| Crystal | Case | Theory | Remark | Result |
|---|---|---|---|---|
| amorphous multicomponent oxide with In, Ga and Zn cations in a mole ratio of 2:1:1 | O atom (bonded to 1 In, 1 Ga and 1 Zn at 1.86 to 2.14 Å), pristine, quenched model 2 | r²SCAN | such values missed their lab check; a learned potential made the glass | ¹⁷O quadrupolar coupling constant C_Q 4.12 MHz; EFG asymmetry parameter η 0.77 |
| interfacial Cl in the Mo(110)/N-TaN(0001) coincidence interface (N-terminated TaN, WC structure type) | A = 1.05 nm² per solute, coincidence lattice of 15:14 surface meshes, azimuthal rotation 0.4°, TaN strained by 1.4% and -0.7% | RPBE | the same calculation in r2SCAN missed its lab check; an idealized interface, with no sites tried inside the TaN; the fracture surfaces are metastable | Rice-Wang embrittlement energy per solute atom, signed negative for embrittlers and positive for cohesion enhancers, solute ending up on the TaN fracture surface -5.35 eV |
| freestanding (111)-oriented ZrO2 thin film 5 cation layers thick, cut from the ferroelectric orthorhombic Pca2_1 phase | biaxially strained by -1.5%, bare surfaces, polar axis [001] | r2SCAN+rVV10 | not checked against measurements | E_bulk(parent crystal, same strain) − E_bulk(monoclinic P21/c, unstrained) 53.5 meV per cation; vacuum-level shift on going from the negatively to the positively polarised face -1.97 eV |
| InGaZnO4 quenched into the amorphous state at 3 K ps⁻¹ | In atom (bonded to 6 O; 2.52 Å from the defect) at an O vacancy holding one H (charge -1; as H on metal; the missing O was bonded to 2 Ga and 1 Zn; nearest metals Ga at 1.6 Å, Zn at 1.7 Å, Ga at 2.1 Å, Ga at 3.1 Å and Zn at 3.5 Å) | r²SCAN | such values missed their lab check, which had only other elements; a learned potential made the glass; it may ionize in a larger cell; metals trap two of the electrons, and in HSE06 such forms are almost never as stable as charge +1 | quadrupole coupling constant C_Q of ¹¹⁵In 257 MHz; EFG asymmetry parameter η 0.22 |
| decomposition of surface-bound CHCHCHCHC to surface-bound CCHCHCHC and hydrogen adatom on Ru(10-11) | - | optB88-vdW//rev-vdW-DF2 | the same calculation in rev-vdW-DF2 missed its lab check | E_TS − E_IS, with the adsorbed reactant as initial state 0.38 eV |
| pristine m-HfO2(-111) | ordered monolayer of the phosphonic acid C12H11O3P (R-PO(OH)2 → RPO3H* + H*, R = biphenyl-4-yl, H* on a surface anion) | rev-vdW-DF2 | not checked against measurements; a small difference, which magnifies errors; at one density or more, a proton has passed between the heads, so the equation gives their average form | differential reaction energy per molecule from 2.29 to 4.58 molecules/nm² (negative = favorable) -2.4 eV |
| As + Zr system (two neutral atoms in free space) | lowest electronic state found, head-on collision, vs. center-of-mass energy | scalar-relativistic CCSD(T) | not checked against measurements | minimum interatomic separation R_min in a collision at 1 eV 1.844 angstrom; minimum interatomic separation R_min in a collision at 3 eV 1.773 angstrom; minimum interatomic separation R_min in a collision at 10 eV 1.619 angstrom; minimum interatomic separation R_min in a collision at 30 eV 1.398 angstrom; minimum interatomic separation R_min in a collision at 100 eV 1.113 angstrom; minimum interatomic separation R_min in a collision at 300 eV 0.854 angstrom |
| cubic GaAs | Be at the Ga position (Be_Ga), defects of charge -1, ignoring scattering from mobile carriers | r2SCAN + T-matrix and Boltzmann transport | this method missed its lab check on dopants that give free carriers; the defect's scattering is probably a little low | defect concentration giving Δκ_L/κ_L,0 = −10% at 300 K 3.2e+19 cm^-3; defect concentration giving Δκ_L/κ_L,0 = −50% at 300 K 5.6e+20 cm^-3 |